wurtzite CdSe (P63mc), Bi on Cd's site by DD-RSH-CAM -> distance from the Bi atom to its nearest neighbour, Se (charge +2) 2.70 Å, displacement of the Bi atom from the lattice site (charge +2) 0.03 Å, distance from the Bi atom to its nearest neighbour, Se (charge +1) 2.77 Å, displacement of the Bi atom from the lattice site (charge +1) 0.03 Å